Calculated properties

the (010) Zr₂CSi surface (#26) (film 10.1 angstroms in thickness) was studied in DFT-PBEsol, where its electronic DOS in a window of about ±0.2 eV centered on the Fermi energy equals 0.473 states/eV per atom.

Within DFT-r2SCAN, Co_Ni (next to 3 Au, 1 Cu, 6 Ni and 4 Sn) in Ni₄AuCuSn₂ (#166) (dopant: Co, 25%) is found to have an electronic DOS in a window of about ±0.4 eV centered on the Fermi energy of 0.703 states/eV per atom.